## Hf3Zr2C4N (R3m, No. 160)
SevenNet-l3i5 (machine-learned potential) results
elastic tensor component C44: 155.0 GPa
Poisson's ratio (Hill): 0.237
isotropic aggregate VP: 6.478 km/s
S-wave velocity of the polycrystalline material: 3.801 km/s
θD from elastic constants: 538.2 K